First-principles data

crystal, system, method, remark, result
low-density amorphous InGaZnO4 (5.24 g/cm³), "Ga atom (bonded to 4 O at 1.83 to 1.89 Å) (the higher in coupling of 2 such), non-defective cell, melt-quench realization 4", LAK on r²SCAN geometries, such values missed their lab check; a learned potential made the glass, ⁷¹Ga quadrupolar coupling constant C_Q 15.6 MHz
amorphous Ga2O3, "Ga atom (bonded to 4 O; to 5 O without the defect; 3.61 Å from the defect) at an O vacancy holding two H (charge 0; as two H on metals; the missing O was bonded to 3 Ga; nearest metals Ga at 1.8 Å, Ga at 1.8 Å, Ga at 2.5 Å, Ga at 3.1 Å and Ga at 3.5 Å)", DFT-r2SCAN, such values missed their lab check; a learned potential made the glass, ⁷¹Ga quadrupolar coupling constant C_Q 11.5 MHz; asymmetry η_Q of the quadrupole coupling tensor 0.82
amorphous In-Ga-O with In:Ga = 1:5, "Ga atom (bonded to 4 O; 3.70 Å from the defect) at an O vacancy (charge 0; the missing O was bonded to 1 In and 2 Ga; nearest metals In at 1.5 Å, Ga at 1.8 Å, Ga at 2.5 Å, Ga at 3.4 Å and Ga at 3.7 Å)", DFT-r2SCAN, such values missed their lab check; a learned potential made the glass, ⁷¹Ga quadrupolar coupling constant C_Q 15.5 MHz; asymmetry η_Q of the quadrupole coupling tensor 0.85
amorphous oxide with a metal composition of In:Ga:Zn = 10:1:1, "Ga atom (bonded to 4 O; 2.69 Å from the defect) at interstitial H (charge +1; as a hydroxyl; nearest metals In at 2.6 Å, In at 2.6 Å, Ga at 2.7 Å, In at 3.1 Å and Zn at 3.2 Å)", DFT-r2SCAN, such values missed their lab check; a learned potential made the glass, ⁷¹Ga quadrupolar coupling constant C_Q 9.9 MHz; asymmetry η_Q of the quadrupole coupling tensor 0.52
amorphous In-Ga-Zn oxide (In:Ga:Zn = 4:2:3), "Ga atom (bonded to 5 O; 3.81 Å from the defect) at an O vacancy holding two H (charge 0; as two H on metals; the missing O was bonded to 4 In; nearest metals In at 2.1 Å, In at 2.2 Å, In at 2.6 Å, In at 2.6 Å and In at 3.3 Å)", HSE06 on r²SCAN geometries, such values missed their lab check; a learned potential made the glass, ⁷¹Ga quadrupolar coupling constant C_Q -20.9 MHz
amorphous oxide with a metal composition of In:Ga:Zn = 4:1:1, "Ga atom (bonded to 5 O; 3.56 Å from the defect) at interstitial H (charge -1; as H on metal; nearest metals In at 1.8 Å, In at 2.5 Å, In at 2.9 Å, Zn at 3.3 Å and Zn at 3.5 Å)", LAK on r²SCAN geometries, such values missed their lab check; a learned potential made the glass; usually not the lowest form at this charge; includes a lasting rearrangement of the glass, ⁷¹Ga quadrupolar coupling constant C_Q 14.7 MHz
amorphous In-Ga-Zn oxide (In:Ga:Zn = 1:2:1), "Ga atom (bonded to 4 O; 3.11 Å from the defect) at interstitial H (charge -1; as H on metal; nearest metals Zn at 1.7 Å, In at 2.0 Å, In at 2.6 Å, Zn at 3.0 Å and Ga at 3.1 Å)", LAK on r²SCAN geometries, such values missed their lab check; a learned potential made the glass; usually not the lowest form at this charge, ⁷¹Ga quadrupolar coupling constant C_Q 11.8 MHz
amorphous In-Ga-O with In:Ga = 3:1, "Ga atom (bonded to 4 O at 1.81 to 1.90 Å) (the higher in coupling of 2 such), non-defective cell, melt-quench realization 2", DFT-r2SCAN, such values missed their lab check; a learned potential made the glass, ⁷¹Ga quadrupolar coupling constant C_Q 16.0 MHz; asymmetry η_Q of the quadrupole coupling tensor 0.80
amorphous oxide with a metal composition of In:Ga:Zn = 2:3:1, "Ga atom (bonded to 4 O; to 5 O without the defect; 2.24 Å from the defect) at an O vacancy holding one H (charge +1; as H on metal; the missing O was bonded to 1 In, 2 Ga and 1 Zn; nearest metals Ga at 2.0 Å, Ga at 2.2 Å, Zn at 2.2 Å, In at 2.6 Å and Ga at 2.9 Å)", DFT-r2SCAN, "such values missed their lab check; a learned potential made the glass; includes a lasting rearrangement of the glass; the sign means little, as η is near 1", ⁷¹Ga quadrupolar coupling constant C_Q 15.5 MHz; asymmetry η_Q of the quadrupole coupling tensor 0.90
amorphous In-Ga-O with In:Ga = 1:1, "Ga atom (bonded to 5 O; 2.33 Å from the defect) at interstitial H (charge -1; as a hydroxyl; nearest metals Ga at 2.3 Å, In at 2.5 Å, In at 2.7 Å, In at 2.7 Å and In at 2.9 Å)", LAK on r²SCAN geometries, "such values missed their lab check; a learned potential made the glass; metals trap two of the electrons, and in HSE06 such forms are almost never as stable as charge +1", ⁷¹Ga quadrupolar coupling constant C_Q -17.0 MHz
amorphous oxide with a metal composition of In:Ga:Zn = 1:3:2, "Ga atom (bonded to 4 O; 2.43 Å from the defect) at interstitial H (charge -1; as H on metal; nearest metals Zn at 1.6 Å, In at 2.1 Å, Ga at 2.4 Å, Ga at 3.1 Å and Ga at 3.2 Å)", LAK on r²SCAN geometries, such values missed their lab check; a learned potential made the glass; usually not the lowest form at this charge; includes a lasting rearrangement of the glass, ⁷¹Ga quadrupolar coupling constant C_Q -11.4 MHz
amorphous In-Ga-Zn oxide (In:Ga:Zn = 1:4:1), "Ga atom (bonded to 4 O; 3.08 Å from the defect) at an O vacancy holding one H (charge -1; as H on metal; the missing O was bonded to 1 In and 2 Ga; nearest metals Ga at 1.5 Å, In at 1.6 Å, Ga at 2.3 Å, Ga at 3.3 Å and Zn at 3.6 Å)", HSE06 on r²SCAN geometries, "such values missed their lab check; a learned potential made the glass; metals trap two of the electrons, and in HSE06 such forms are almost never as stable as charge +1", ⁷¹Ga quadrupolar coupling constant C_Q 20.4 MHz